- diffusion of the pair of substitutional Cu and a vacancy on Al sites along the Σ3 (112)[1-10] symmetric tilt grain boundary in L12 Al3Sc: DFT (r2SCAN) (remark: not checked against measurements) migration energy along [1-10] 1.15 eV, migration energy along [11-1] 1.24 eV, minimum migration barrier over directions, relative to the bulk value 0.00 eV, migration barrier in the easiest direction minus the bulk's, plus the segregation energy -0.47 eV
- NbAl3 in I4/mmm, Al migration by the vacancy mechanism, self-diffusion: RPBE on r2SCAN geometries (remark: not checked against measurements; activation energies built on it missed their lab check) migration energy in the (001) plane 0.88 eV, E_m (3D), upper bound 1.16 eV
- diffusion of the interstitial C along the (101)[010] symmetric tilt grain boundary in θ-CuAl2: DFT (r2SCAN) (remark: not checked against measurements; a lower structure of the clean boundary exists) migration energy along [010] 2.01 eV, migration energy along [-101] 2.01 eV, minimum migration barrier over directions, relative to the bulk value 1.16 eV, migration barrier in the easiest direction minus the bulk's, plus the segregation energy 0.52 eV
- RuTi in Pm-3m, Nb migration by the vacancy mechanism, on Ru's site, paired with a vacancy of Ru: DFT (r2SCAN) (remark: not checked against measurements; a structure wasn't relaxed in its final electronic state; an upper bound; activation energies built on it missed their lab check) 3D migration barrier 4.06 eV, highest transition-state energy among the impurity hops, referenced to the ground-state impurity–vacancy complex 2.35 eV
- HfB2 (hafnium diboride) in P6/mmm, No. 191, aluminum diffusing by the vacancy mechanism, on Hf's site, paired with a vacancy of Hf: PBEsol on r2SCAN geometries (remark: not checked against measurements; an upper bound; a lower path may be missing; activation energies built on it missed their lab check) migration energy in the (001) plane 5.57 eV, E_m (3D), upper bound 9.08 eV, highest transition-state energy among the impurity hops, referenced to the ground-state impurity–vacancy complex 1.23 eV
- ZrB2 in P6/mmm, Pd migration by the vacancy mechanism, on Zr's site, paired with a vacancy of Zr: PBEsol on r2SCAN geometries (remark: not checked against measurements; activation energies built on it missed their lab check) migration energy in the (001) plane 4.59 eV, E_m (3D), upper bound 8.06 eV, highest transition-state energy among the impurity hops, referenced to the ground-state impurity–vacancy complex 1.30 eV
- Pd2Si (palladium silicide) in P-62m, No. 189, interstitial cadmium diffusion: RPBE on r2SCAN geometries (remark: not checked against measurements; the whole cell distorts, so it may depend on the cell's size; a lower path may be missing) migration energy in the (001) plane 3.50 eV, E_m (3D), upper bound 3.69 eV, dissolution energy of Cd at the rate-limiting saddle point (reference: bulk cadmium) 4.16 eV
- Ta2AlC in P63/mmc, Be migration by the vacancy mechanism, on Al's site, paired with a vacancy of Al: PBEsol on r2SCAN geometries (remark: not checked against measurements; activation energies built on it missed their lab check) migration energy in the (001) plane 0.71 eV, highest transition-state energy among the impurity hops, referenced to the ground-state impurity–vacancy complex 0.62 eV
- Ni2Si in Pnma, Ge migration by the vacancy mechanism, on Ni's site, paired with a vacancy of Ni, axes b < a < c: optB86b-vdW on r2SCAN geometries (remark: not checked against measurements; activation energies built on it missed their lab check) migration energy along [010] 1.09 eV, E_m (3D), upper bound 1.23 eV, highest transition-state energy among the impurity hops, referenced to the ground-state impurity–vacancy complex 1.00 eV
- 3C-silicon carbide in F-43m, No. 216, antimony–vacancy pair moving on the silicon sublattice, path: the lowest for long-range travel, charge 0: DFT-PBEsol (remark: not checked against measurements) activation energy for migration 5.27 eV, migration volume (positive if pressure raises the barrier) 10.5 Å³, dE_m/dε for in-plane biaxial strain, (001) plane (ε > 0 in tension, min. over orientations) -295 meV/%, highest slope of migration energy vs. tensile biaxial strain in the (001) plane among hop orientations 25 meV/%, (∂E_m/∂ε)_min over orientations, uniaxial stress along [110], tension positive -162 meV/%, largest (most positive) strain coefficient of the migration energy among orientations, under uniaxial tension along [110] 95 meV/%
- diffusion of the pair of substitutional Cl and a vacancy on Al sites along the Σ5 (310)[001] symmetric tilt grain boundary in CsCl-type IrAl: DFT (r2SCAN) (remark: not checked against measurements) migration energy along [001] 2.12 eV, migration energy along [1-30] 5.68 eV, minimum migration barrier over directions, relative to the bulk value -0.35 eV, migration barrier in the easiest direction minus the bulk's, plus the segregation energy -2.66 eV
- RhSi (rhodium silicide) in Pnma, No. 62, iridium diffusing by the vacancy mechanism, on Rh's site, paired with a vacancy of Rh, axes b < a < c: optB86b-vdW on r2SCAN geometries (remark: not checked against measurements; activation energies built on it missed their lab check) migration energy along [100] 2.85 eV, upper bound on the migration barrier within the (001) plane 3.12 eV, E_m (3D), upper bound 3.53 eV, highest transition-state energy among the impurity hops, referenced to the ground-state impurity–vacancy complex 2.85 eV
- RuSi (ruthenium monosilicide) in Pm-3m, No. 221, interstitial indium diffusion: DFT (r2SCAN) (remark: not checked against measurements) 3D migration barrier 3.46 eV, dissolution energy of In at the rate-limiting saddle point (reference: bulk indium) 11.55 eV
- diffusion of the pair of substitutional Cu and a vacancy on Ta sites along the (11-22) twin boundary in WC-type TaN: DFT-PBEsol (remark: not checked against measurements) migration energy along [11-2-3] 2.51 eV
- Ir in Fm-3m, Y migration by the vacancy mechanism, on Ir's site, paired with a vacancy of Ir: RPBE on r2SCAN geometries (remark: not checked against measurements) 3D migration barrier 2.30 eV, highest transition-state energy among the impurity hops, referenced to the ground-state impurity–vacancy complex 0.81 eV, impurity–vacancy binding energy (positive if attractive) 0.41 eV
- diffusion of the pair of substitutional Cu and a vacancy on Ni sites along the (110) twin boundary in MnP-type NiSi: DFT (r2SCAN) (remark: not checked against measurements) migration energy along [001] 2.11 eV, migration energy along [1-10] 2.11 eV, minimum migration barrier over directions, relative to the bulk value -0.38 eV, migration barrier in the easiest direction minus the bulk's, plus the segregation energy -1.03 eV
- zinc-blende ZnS, interstitial platinum diffusion, path: the lowest for long-range travel, charge 0: DFT-PBEsol (remark: not checked against measurements) activation energy for migration 0.89 eV, migration volume (positive if pressure raises the barrier) -3.1 Å³, dE_m/dε for in-plane biaxial strain, (001) plane (ε > 0 in tension, min. over orientations) -1 meV/%, highest slope of migration energy vs. tensile biaxial strain in the (001) plane among hop orientations 19 meV/%, (∂E_m/∂ε)_min over orientations, uniaxial stress along [110], tension positive -44 meV/%, largest (most positive) strain coefficient of the migration energy among orientations, under uniaxial tension along [110] 42 meV/%
- diffusion of the pair of substitutional Sb and a vacancy on Si sites in bulk C11b MoSi2: DFT (r2SCAN) (remark: not checked against measurements) diffusion barrier 0.97 eV
- Ti2CN in I4_1/amd, No. 141, interstitial iron diffusion, an ordered alloy: RPBE on r2SCAN geometries (remark: not checked against measurements) migration energy along [100] 0.30 eV, 3D migration barrier 0.97 eV, dissolution energy of Fe at the rate-limiting saddle point (reference: bulk iron) 6.11 eV
- Ti2AlC in P63/mmc, Ni migration by the interstitial mechanism: HSE06 on r2SCAN geometries (remark: not checked against measurements; a hybrid on so coarse a k-mesh is unreliable in a metal) migration energy in the (001) plane 0.76 eV
- WC (tungsten carbide) in P-6m2, No. 187, interstitial indium diffusion: DFT (r2SCAN) (remark: not checked against measurements) migration energy in the (001) plane 1.59 eV, dissolution energy of In at the rate-limiting saddle point (reference: bulk indium) 16.27 eV, relative energy of the true interstitial configuration, referenced to the most stable configuration with the atom on a host site 1.16 eV, migration barrier for purely interstitial diffusion, without occupying a host lattice site 3.13 eV
- diffusion of the interstitial H along the coincidence interface of tetragonal MoSi2(110) with TiN(001), matched at 6:12 surface cells, rotated by 1.7°, TiN strained by 2.7% and -3.8%: DFT-PBEsol (remark: the same calculation in r2SCAN missed its lab check; an idealized interface) migration energy along [-111] 0.98 eV, in-plane diffusion barrier ⊥ [-111] 0.98 eV, minimum migration barrier over directions, relative to the bulk value 0.56 eV, migration barrier in the easiest direction minus the bulk's, plus the segregation energy -0.39 eV
- MoN (molybdenum mononitride) in Pnma, No. 62, rhodium diffusing by the vacancy mechanism, on Mo's site, paired with a vacancy of Mo, axes b < c < a: DFT (r2SCAN) (remark: not checked against measurements; the perfect host can distort, which makes this less sure; activation energies built on it missed their lab check) migration energy along [010] 2.63 eV, upper bound on the migration barrier within the (100) plane 2.94 eV, E_m (3D), upper bound 3.06 eV, highest transition-state energy among the impurity hops, referenced to the ground-state impurity–vacancy complex 1.75 eV
- TiN (titanium mononitride) in Fm-3m, No. 225, tin diffusing by the vacancy mechanism, on N's site, paired with a vacancy of N: RPBE on r2SCAN geometries (remark: not checked against measurements; activation energies built on it missed their lab check) 3D migration barrier 2.75 eV, highest transition-state energy among the impurity hops, referenced to the ground-state impurity–vacancy complex 1.60 eV